Relaxed structures from a DFT study of these cases:
- an O vacancy with added 2 H near the interface of amorphous HfO2 on amorphous Al2O3
- an O vacancy near the interface of amorphous HfO2 on amorphous Al2O3

They can include metastable forms and reference structures, such as a clean host or a free molecule. Learned potentials proposed many of the starting structures, and made any amorphous part.

A periodic cell (Al52H2Hf40O157, charge +2), relaxed in r2SCAN:
251
Lattice="11 0 0 0 11 0 0 0 23.3476" pbc="T T T"
Al 3.315 7.16 0.024
O 0.759 4.511 0.149
Hf 0.069 6.551 0.23
Hf 1.198 9.484 0.346
Hf 4.702 2.298 0.443
O 9.675 3.09 0.51
O 3.767 5.454 0.543
O 2.43 0.156 0.562
O 7.12 7.251 0.644
Hf 8.182 1.844 0.807
Hf 4.521 9.993 0.975
Hf 8.09 8.929 1.072
O 1.757 7.594 1.185
O 10.087 8.242 1.152
O 4.423 7.829 1.341
O 8.594 10.977 1.48
O 7.498 4.985 1.596
O 0.97 1.924 1.67
Hf 5.388 5.824 1.823
O 6.326 9.808 1.791
O 4.435 1.156 2.024
O 5.087 3.762 1.952
O 10.214 5.674 2.04
Hf 0.064 3.758 2.122
O 0.933 9.815 2.385
Hf 2.333 0.704 2.741
O 7.109 1.78 2.676
O 3.491 9.942 2.708
O 1.676 4.386 2.976
Hf 2.938 8.01 3.086
Hf 10.72 8.243 3.141
O 8.454 9.012 3.163
Hf 8.452 5.279 3.334
Hf 7.383 10.868 3.323
O 3.973 6.308 3.374
O 9.536 3.488 3.525
O 6.617 6.489 3.495
Hf 5.257 2.627 3.655
O 1.255 7.092 3.693
O 3.422 1.844 4.105
O 9.451 6.969 4.22
O 7.056 3.996 4.326
O 1.207 0.856 4.413
O 8.924 0.526 4.503
Hf 2.538 5.18 4.523
O 4.459 4.233 4.562
Hf 7.484 7.963 4.74
O 6.381 9.766 4.752
Hf 8.353 2.492 4.997
O 3.197 8.448 5.039
O 10.798 9.112 4.976
O 6.402 1.611 5.21
Hf 10.727 0.084 5.45
O 1.814 3.562 5.536
Hf 5.72 5.587 5.469
O 7.763 6.037 5.693
O 5.74 7.587 5.847
Hf 2.564 1.647 6.024
Hf 4.633 9.32 6.022
O 4.135 0.28 6.065
O 1.344 6.116 6.062
O 10.245 2.065 6.159
O 10.061 5.143 6.156
Hf 10.475 7.226 6.154
O 8.588 8.586 6.285
O 3.826 5.679 6.584
O 1.388 0.044 6.808
O 4.225 2.805 6.798
O 8.114 3.186 6.866
Hf 0.648 4.21 7.036
Hf 5.598 1.315 7.209
O 6.262 5.04 7.399
Hf 8.355 5.097 7.414
O 0.856 8.221 7.399
O 9.871 10.664 7.404
O 7.671 0.886 7.619
Hf 2.581 7.007 7.59
Hf 7.888 9.893 7.588
O 5.844 10.178 7.668
O 1.581 2.499 7.828
O 3.677 8.745 7.868
O 9.497 6.858 7.965
Hf 9.412 1.827 8.055
Hf 4.598 4.216 8.182
O 10.043 3.879 8.432
O 1.503 5.448 8.449
Hf 0.653 10.023 8.352
O 3.855 0.91 8.609
O 5.845 2.705 8.862
O 4.061 6.011 9.23
O 10.985 0.87 9.37
O 8.397 9.333 9.374
Hf 4.312 10.106 9.413
Hf 2.197 1.746 9.621
O 3.256 3.585 9.634
O 8.152 5.363 9.611
O 2.125 10.434 9.732
Hf 9.497 7.492 9.876
O 5.78 8.55 9.946
O 8.853 2.223 10.002
O 0.019 8.757 9.955
H 7.321 5.338 10.104
O 2.277 7.363 10.178
Hf 2.254 5.255 10.301
O 5.886 0.106 10.37
O 0.88 3.763 10.523
Hf 9.669 4.005 10.509
Hf 4.457 7.341 10.77
Hf 5.533 2.205 10.851
O 10.452 6.032 10.949
Hf 7.205 9.715 11.054
O 3.698 1.52 11.209
O 3.678 9.158 11.245
Hf 10.201 0.867 11.309
O 5.315 4.077 11.38
O 8.285 7.85 11.412
Hf 1.567 9.024 11.392
O 1.285 1.457 11.624
O 8.306 0.268 11.765
H 8.406 4.379 12.013
O 10.206 2.778 12.088
O 3.385 5.896 12.093
O 5.929 6.697 12.102
O 10.974 10.143 12.118
Al 0.932 3.197 12.228
Al 2.773 1.213 12.718
O 6.489 1.961 12.662
Al 5.217 5.187 12.707
Al 10.697 6.254 12.707
O 1.054 7.467 12.794
Al 7.429 7.342 12.914
O 0.751 4.847 13.03
O 6.878 9.139 12.981
O 2.135 10.419 13.203
Al 8.104 1.31 13.323
O 2.303 2.939 13.352
O 9.005 6.256 13.441
Al 2.54 6.663 13.55
O 4.24 0.633 13.648
O 9.849 0.78 13.652
O 6.543 4.554 13.842
Al 8.297 4.541 13.942
Al 0.338 10.687 13.884
O 3.512 8.122 13.959
Al 5.648 1.509 14.164
O 8.631 2.824 14.243
Al 3.598 9.991 14.253
O 4.506 5.683 14.372
O 7.042 0.453 14.569
Al 1.59 4.086 14.683
O 6.755 7.284 14.698
Al 6.84 9.689 14.666
O 0.9 1.207 14.864
Al 10.229 2.135 14.892
Al 4.897 7.477 14.949
O 2.044 5.83 15.057
O 5.162 9.436 15.231
O 10.824 9.633 15.2
O 10.872 3.827 15.275
Al 5.493 4.485 15.264
O 5.279 2.695 15.468
O 8.223 9.149 15.628
O 8.419 5.184 15.765
O 3.102 10.797 15.776
Al 8.209 7.28 15.873
Al 2.215 1.333 16.035
O 2.441 3.184 15.989
O 10 7.056 16.135
O 9.67 1.213 16.301
Al 10.271 5.179 16.396
Al 9.315 10.402 16.361
Al 0.068 8.439 16.488
O 4.301 7.199 16.594
Al 2.348 6.254 16.814
O 5.892 4.877 16.939
Al 4.313 10.275 17.034
O 1.644 7.91 17.142
Al 5.565 2.297 17.249
O 0.763 5.49 17.312
O 7.284 2.837 17.395
Al 7.691 4.672 17.36
O 5.386 0.612 17.501
O 7.366 7.113 17.457
Al 8.569 1.655 17.576
O 10.357 9.671 17.623
O 8.037 10.984 17.609
O 2.547 1.527 17.74
Al 2.575 3.365 17.787
Al 5.605 7.535 17.756
O 9.599 4.392 17.909
O 3.224 5.137 17.92
O 5.491 9.244 17.944
O 2.941 10.057 18.211
O 4.452 3.121 18.438
Al 4.934 4.934 18.503
Al 6.765 10.309 18.613
Al 2.104 8.64 18.697
O 1.177 3.517 18.92
Al 0.195 5.029 18.995
O 7.643 5.13 19.101
O 9.175 2.058 19.153
O 5.327 6.564 19.167
Al 10.69 10.365 19.228
Al 2.687 0.497 19.264
Al 7.994 7.007 19.267
O 0.855 0.631 19.528
O 9.713 6.936 19.493
O 7.574 8.895 19.453
Al 8.837 3.845 19.606
O 0.684 8.99 19.688
O 1.121 6.258 19.943
O 3.071 7.912 19.944
O 6.702 0.437 20.094
Al 0.987 2.298 20.19
O 2.744 1.988 20.296
O 5.361 4.434 20.297
Al 3.976 3.2 20.421
O 9.455 10.77 20.393
Al 8.274 1.269 20.531
O 10.298 4.244 20.532
Al 0.001 7.556 20.454
O 3.792 10.644 20.538
Al 2.693 6.307 20.777
O 7.857 3.041 20.877
Al 5.739 6.108 20.991
O 7.268 7.018 21.003
O 2.982 4.53 21.129
Al 3.988 8.889 21.146
Al 7.247 8.768 21.176
Al 5.294 0.311 21.268
O 5.077 2.249 21.447
O 5.662 9.391 21.573
Al 6.401 3.498 21.655
O 4.332 6.972 21.726
O 0.477 2.41 21.906
Al 9.56 10.628 22.137
O 0.084 8.088 22.17
O 8.495 1.013 22.318
Al 10.388 3.874 22.338
O 6.408 5.112 22.422
O 1.947 6.349 22.429
O 8.398 9.31 22.43
O 9.458 5.546 22.723
O 3.116 8.969 22.788
Al 2.515 4.564 22.908
O 0.097 10.955 22.899
O 5.177 0.405 23.051
O 2.827 2.797 23.241
Al 1.348 1.543 23.277
O 6.638 2.736 23.318
Al 7.796 5.739 23.33

A periodic cell (Al52H2Hf40O157, charge +2), relaxed in r2SCAN:
251
Lattice="11 0 0 0 11 0 0 0 23.3476" pbc="T T T"
Al 3.321 7.17 0.035
O 0.767 4.522 0.151
Hf 0.072 6.564 0.237
Hf 1.207 9.508 0.335
Hf 4.708 2.298 0.44
O 2.436 0.176 0.533
O 9.681 3.104 0.515
O 3.768 5.465 0.55
O 7.121 7.263 0.63
Hf 8.185 1.857 0.801
Hf 4.533 9.999 0.976
O 10.075 8.241 1.148
Hf 8.09 8.945 1.075
O 1.742 7.619 1.213
O 4.433 7.825 1.348
O 8.593 10.99 1.458
O 7.511 4.999 1.593
O 0.984 1.944 1.662
Hf 5.418 5.828 1.804
O 6.328 9.812 1.806
O 5.091 3.765 1.945
O 4.433 1.146 2.011
O 10.229 5.677 2.031
Hf 0.081 3.772 2.131
O 0.898 9.885 2.352
O 7.096 1.787 2.642
Hf 2.328 0.703 2.725
O 3.459 9.933 2.672
O 1.685 4.413 2.995
Hf 2.974 7.995 3.102
Hf 10.751 8.29 3.117
O 8.482 9.055 3.158
Hf 8.478 5.306 3.341
Hf 7.39 10.895 3.333
O 4.021 6.303 3.41
O 9.552 3.508 3.53
O 6.637 6.523 3.457
Hf 5.264 2.621 3.646
O 1.271 7.129 3.743
O 3.446 1.804 4.103
O 9.495 7.002 4.182
O 7.064 4.007 4.301
O 1.211 0.861 4.404
O 8.944 0.564 4.488
O 4.466 4.214 4.573
Hf 2.568 5.165 4.557
Hf 7.528 7.998 4.727
O 6.382 9.791 4.747
Hf 8.373 2.521 5.004
O 3.251 8.491 5.017
O 10.826 9.136 4.961
O 6.422 1.612 5.174
Hf 10.736 0.097 5.449
Hf 5.758 5.62 5.367
O 1.838 3.543 5.541
O 7.818 6.055 5.604
O 5.8 7.601 5.851
Hf 2.569 1.614 6.011
O 4.129 0.251 6.133
O 10.118 5.123 6.132
O 1.392 6.086 6.116
Hf 10.586 7.209 6.08
Hf 4.671 9.296 6.058
O 10.294 2.074 6.166
O 8.599 8.651 6.247
O 3.876 5.72 6.576
O 4.229 2.757 6.747
O 1.384 0.017 6.806
O 8.174 3.214 6.863
Hf 0.678 4.162 7.055
Hf 5.627 1.307 7.178
O 6.32 5.019 7.249
Hf 8.412 5.154 7.388
O 0.953 8.226 7.363
O 9.881 10.678 7.417
O 7.697 0.886 7.532
Hf 7.909 9.893 7.591
Hf 2.588 7.003 7.685
O 5.872 10.186 7.711
O 1.641 2.446 7.829
O 9.602 6.942 7.841
O 3.745 8.709 7.912
Hf 9.421 1.836 8.043
Hf 4.658 4.255 8.016
Hf 0.62 9.986 8.342
O 1.725 5.263 8.448
O 10.094 3.842 8.465
O 5.953 2.758 8.737
O 4.012 0.978 8.765
O 4.289 5.892 9.317
O 10.979 0.894 9.39
O 8.401 9.312 9.383
O 8.229 5.531 9.457
Hf 4.314 10.109 9.453
O 3.556 3.419 9.597
Hf 2.098 1.732 9.675
O 2.099 10.438 9.683
Hf 9.394 7.349 9.83
O 0.027 8.63 9.899
O 8.773 2.179 9.972
O 2.367 7.24 10.022
O 5.796 8.608 10.006
Hf 2.519 5.105 10.293
Hf 9.306 4.082 10.442
O 5.855 0.154 10.484
Hf 5.191 2.2 10.542
O 1.259 3.582 10.524
Hf 4.506 7.336 10.763
O 10.39 5.9 10.931
Hf 7.234 9.741 11.07
O 3.502 1.377 11.23
O 3.598 9.104 11.22
Hf 10.145 0.952 11.302
Hf 1.478 8.986 11.332
O 8.31 7.863 11.438
O 5.141 3.856 11.64
O 8.263 0.313 11.836
O 1.132 1.416 11.767
O 10.168 2.951 11.968
H 8.075 4.295 11.97
O 3.393 5.922 12.115
O 5.921 6.639 12.12
O 10.921 10.131 12.061
Al 0.909 3.225 12.216
O 6.463 2.04 12.748
H 6.456 3.02 12.69
Al 10.681 6.195 12.652
O 1.01 7.45 12.725
Al 2.67 1.181 12.783
Al 5.15 5.176 12.755
Al 7.418 7.314 12.889
O 0.797 4.865 13.034
O 6.849 9.113 12.969
O 2.083 10.382 13.232
Al 8.117 1.293 13.386
O 2.268 2.925 13.379
O 8.996 6.168 13.403
Al 2.47 6.667 13.53
O 4.199 0.605 13.65
O 9.879 0.842 13.621
Al 0.313 10.678 13.841
O 6.518 4.504 13.885
Al 8.277 4.545 13.993
O 3.468 8.098 13.982
Al 5.576 1.453 14.238
O 8.63 2.826 14.252
Al 3.554 9.959 14.263
O 4.499 5.663 14.42
O 7.001 0.419 14.543
Al 1.592 4.088 14.682
O 6.752 7.279 14.694
Al 6.812 9.639 14.655
O 0.895 1.188 14.891
Al 10.253 2.143 14.908
Al 4.867 7.458 14.959
O 2.028 5.841 15.063
O 5.137 9.411 15.227
O 10.779 9.639 15.176
O 10.867 3.838 15.275
Al 5.461 4.459 15.306
O 5.248 2.668 15.509
O 8.197 9.149 15.638
O 8.404 5.189 15.779
O 3.099 10.793 15.792
Al 8.19 7.286 15.888
O 2.429 3.186 16.003
Al 2.208 1.329 16.054
O 9.985 7.064 16.125
O 9.639 1.212 16.284
Al 10.267 5.19 16.403
Al 9.299 10.399 16.362
Al 0.058 8.449 16.471
O 4.285 7.197 16.612
Al 2.341 6.262 16.817
O 5.881 4.868 16.965
O 1.633 7.922 17.134
Al 4.299 10.27 17.053
Al 5.554 2.291 17.294
O 0.751 5.508 17.324
O 7.274 2.834 17.409
Al 7.683 4.673 17.378
O 5.381 0.603 17.508
O 7.353 7.109 17.467
Al 8.563 1.655 17.582
O 10.356 9.68 17.613
O 8.03 10.984 17.613
O 2.549 1.53 17.755
Al 2.564 3.369 17.799
Al 5.593 7.533 17.77
O 9.586 4.393 17.907
O 3.214 5.137 17.923
O 5.485 9.241 17.952
O 2.929 10.06 18.225
O 4.44 3.122 18.464
Al 4.918 4.937 18.524
Al 6.763 10.304 18.619
Al 2.09 8.641 18.699
O 1.163 3.525 18.922
Al 0.186 5.045 19.008
O 7.64 5.133 19.113
O 9.183 2.059 19.152
O 5.316 6.566 19.181
Al 10.681 10.369 19.226
Al 2.677 0.501 19.281
Al 7.994 7.006 19.275
O 0.844 0.637 19.529
O 9.716 6.926 19.49
O 7.577 8.892 19.453
Al 8.834 3.845 19.61
O 0.67 8.992 19.684
O 3.063 7.921 19.948
O 1.118 6.265 19.956
O 6.699 0.44 20.089
Al 0.971 2.306 20.191
O 2.727 1.995 20.308
O 5.351 4.441 20.311
Al 3.961 3.204 20.44
O 9.445 10.769 20.389
Al 8.271 1.272 20.528
O 10.292 4.247 20.536
Al 10.994 7.561 20.461
O 3.787 10.652 20.545
Al 2.69 6.32 20.79
O 7.84 3.04 20.859
Al 5.738 6.115 21.003
O 7.269 7.022 21.006
O 2.973 4.544 21.135
Al 3.986 8.894 21.149
Al 7.25 8.771 21.179
Al 5.295 0.315 21.268
O 5.072 2.249 21.446
O 5.662 9.394 21.561
Al 6.396 3.504 21.655
O 4.331 6.98 21.73
O 0.475 2.424 21.908
Al 9.558 10.638 22.137
O 0.086 8.101 22.17
O 8.501 1.029 22.308
Al 10.393 3.886 22.348
O 6.412 5.12 22.428
O 1.952 6.369 22.444
O 8.396 9.321 22.428
O 9.467 5.558 22.717
O 3.125 8.973 22.795
Al 2.52 4.576 22.917
O 0.1 10.966 22.882
O 5.198 0.405 23.049
O 2.838 2.811 23.235
Al 1.357 1.562 23.269
O 6.639 2.744 23.308
Al 7.806 5.751 23.328

A periodic cell (Al52H2Hf40O157, charge +1, net moment 1 μB), relaxed in r2SCAN:
251
Lattice="11 0 0 0 11 0 0 0 23.3476" pbc="T T T"
Al 7.793 5.725 0.003
Al 3.314 7.156 0.034
O 0.759 4.503 0.15
Hf 0.057 6.54 0.266
Hf 1.203 9.482 0.323
Hf 4.703 2.275 0.439
O 2.43 0.15 0.539
O 9.675 3.073 0.506
O 3.766 5.447 0.538
O 7.104 7.238 0.655
Hf 8.175 1.83 0.805
Hf 4.506 9.986 1
Hf 8.052 8.934 1.078
O 1.748 7.599 1.189
O 10.031 8.205 1.159
O 4.417 7.825 1.348
O 8.594 10.97 1.481
O 7.483 4.963 1.605
O 0.978 1.92 1.661
Hf 5.369 5.812 1.843
O 6.31 9.815 1.813
O 5.069 3.74 1.947
O 4.409 1.119 2.01
O 10.179 5.606 2.018
Hf 0.049 3.736 2.137
O 0.872 9.872 2.335
O 7.049 1.754 2.609
Hf 2.327 0.704 2.737
O 3.434 9.915 2.713
O 1.654 4.408 2.98
Hf 2.876 7.987 3.115
Hf 10.637 8.389 3.147
O 8.436 9.034 3.173
Hf 8.453 5.254 3.342
O 3.9 6.279 3.337
Hf 7.369 10.89 3.369
O 9.531 3.452 3.534
O 6.591 6.442 3.509
Hf 5.277 2.603 3.649
O 1.131 7.203 3.716
O 3.44 1.836 4.098
O 9.422 6.971 4.173
O 1.226 0.838 4.421
O 7.07 3.964 4.351
O 8.941 0.549 4.501
Hf 2.588 5.09 4.54
O 4.497 4.224 4.561
Hf 7.47 7.932 4.739
O 6.342 9.73 4.73
O 10.757 9.17 4.997
O 6.432 1.547 5.147
Hf 8.368 2.498 5.073
O 3.193 8.402 5.062
Hf 10.736 0.127 5.494
O 1.817 3.486 5.506
Hf 5.764 5.539 5.539
O 7.772 6.028 5.725
O 5.729 7.545 5.855
O 4.165 0.254 6.042
Hf 2.598 1.61 6.038
O 1.392 6.051 6.033
Hf 10.578 7.172 6.045
Hf 4.646 9.286 6.024
O 10.079 5.064 6.084
O 10.26 2.064 6.221
O 8.564 8.602 6.232
O 3.847 5.619 6.613
O 1.393 0.055 6.827
O 4.288 2.792 6.794
O 8.095 3.184 6.917
Hf 0.637 4.138 7.008
Hf 5.601 1.275 7.22
O 0.942 8.22 7.328
O 9.872 10.629 7.435
O 7.644 0.864 7.534
O 6.276 5.008 7.465
Hf 8.426 5.1 7.474
Hf 2.601 6.981 7.596
Hf 7.9 9.852 7.568
O 5.842 10.135 7.662
O 1.729 2.527 7.823
O 9.668 6.859 7.814
O 3.706 8.708 7.89
Hf 9.369 1.76 8.139
Hf 4.59 4.207 8.212
O 10.1 3.784 8.411
O 1.496 5.413 8.421
Hf 0.629 9.971 8.356
O 3.886 0.863 8.588
O 5.805 2.692 8.953
O 4.034 6.006 9.25
O 8.255 8.927 9.216
O 0.064 0.97 9.335
Hf 4.314 10.055 9.412
O 8.408 5.458 9.545
Hf 2.203 1.728 9.62
O 2.117 10.41 9.713
O 3.252 3.653 9.788
Hf 9.453 7.299 9.799
O 10.979 8.732 9.912
O 8.684 2.291 9.991
O 5.773 8.55 10.014
O 2.238 7.378 10.141
O 5.986 0.048 10.305
Hf 2.072 5.316 10.316
O 0.84 3.706 10.492
Hf 9.624 4.011 10.464
Hf 4.459 7.321 10.773
Hf 5.697 1.96 10.859
O 10.641 5.993 10.931
H 4.255 3.936 11.026
Hf 7.384 9.665 10.992
Hf 10.146 0.783 11.246
O 3.794 1.427 11.167
O 3.64 9.129 11.241
Hf 1.523 9.009 11.349
O 8.405 7.831 11.447
O 1.328 1.421 11.586
O 5.079 3.912 11.578
O 8.247 0.291 11.869
O 10.172 2.705 12.046
H 8.413 4.375 12.064
O 3.384 5.904 12.112
O 5.946 6.645 12.093
O 10.959 10.126 12.127
Al 0.895 3.129 12.193
Al 2.805 1.19 12.675
O 6.523 2.009 12.714
Al 10.719 6.23 12.698
Al 5.19 5.213 12.782
O 1.063 7.457 12.8
Al 7.457 7.328 12.886
O 6.922 9.117 12.94
O 0.753 4.797 13.019
O 2.144 10.425 13.206
O 2.302 2.904 13.318
Al 8.142 1.316 13.374
O 9.039 6.236 13.448
O 4.271 0.626 13.63
Al 2.539 6.687 13.557
O 9.851 0.752 13.717
O 6.542 4.543 13.844
Al 8.31 4.528 13.91
Al 0.349 10.691 13.882
O 3.525 8.122 13.976
Al 5.663 1.505 14.187
Al 3.614 9.991 14.24
O 8.654 2.826 14.286
O 4.518 5.684 14.422
O 7.046 0.449 14.592
Al 1.599 4.068 14.645
Al 6.87 9.676 14.622
O 6.772 7.276 14.684
O 0.916 1.204 14.879
Al 10.254 2.123 14.916
O 2.043 5.822 15.046
Al 4.919 7.493 14.962
O 5.192 9.429 15.213
O 10.853 9.629 15.207
O 10.896 3.818 15.287
Al 5.517 4.475 15.286
O 5.293 2.689 15.491
O 8.241 9.144 15.616
O 8.423 5.182 15.767
O 3.142 10.806 15.77
Al 8.221 7.271 15.861
Al 2.24 1.336 16.023
O 2.465 3.186 15.97
O 10.011 7.048 16.138
O 9.704 1.212 16.336
Al 10.281 5.17 16.389
Al 9.332 10.4 16.351
Al 0.075 8.431 16.488
O 4.315 7.21 16.602
Al 2.348 6.245 16.804
O 5.907 4.873 16.956
Al 4.327 10.272 17.037
O 1.652 7.901 17.142
Al 5.578 2.292 17.269
O 0.768 5.488 17.315
O 7.296 2.833 17.415
Al 7.708 4.671 17.366
O 5.396 0.607 17.524
O 7.378 7.112 17.455
Al 8.585 1.649 17.588
O 10.358 9.656 17.626
O 8.046 10.981 17.606
O 2.555 1.528 17.732
Al 2.578 3.365 17.774
Al 5.62 7.533 17.761
O 9.607 4.387 17.911
O 3.232 5.133 17.908
O 5.5 9.241 17.947
O 2.943 10.053 18.203
O 4.455 3.118 18.443
Al 4.936 4.932 18.507
Al 6.773 10.309 18.608
Al 2.109 8.634 18.696
O 1.183 3.515 18.915
Al 0.2 5.029 18.997
O 7.656 5.13 19.106
O 9.193 2.052 19.165
O 5.333 6.56 19.169
Al 10.691 10.354 19.227
Al 2.687 0.494 19.257
Al 8.006 7.005 19.265
O 7.587 8.894 19.444
O 0.854 0.626 19.517
O 9.724 6.935 19.501
Al 8.843 3.84 19.61
O 0.692 8.985 19.694
O 1.127 6.254 19.948
O 3.076 7.905 19.942
O 6.707 0.432 20.092
Al 0.984 2.294 20.183
O 2.741 1.982 20.292
O 5.359 4.431 20.298
Al 3.973 3.194 20.421
O 9.457 10.757 20.395
Al 8.277 1.262 20.532
O 10.303 4.241 20.535
Al 0.009 7.551 20.469
O 3.788 10.639 20.533
Al 2.697 6.304 20.787
O 7.852 3.033 20.867
Al 5.747 6.105 20.994
O 7.271 7.02 20.994
O 2.98 4.525 21.129
Al 3.99 8.881 21.145
Al 7.251 8.766 21.165
Al 5.294 0.3 21.264
O 5.075 2.237 21.44
O 5.664 9.383 21.547
Al 6.4 3.491 21.653
O 4.334 6.964 21.726
O 0.479 2.406 21.901
Al 9.553 10.617 22.14
O 0.085 8.087 22.186
O 8.489 1.004 22.313
Al 10.391 3.872 22.345
O 6.423 5.106 22.412
O 1.946 6.347 22.436
O 8.384 9.306 22.434
O 9.454 5.541 22.725
O 3.12 8.96 22.783
Al 2.513 4.559 22.91
O 0.095 10.951 22.882
O 5.177 0.38 23.047
O 2.833 2.791 23.233
Al 1.353 1.54 23.269
O 6.632 2.726 23.304
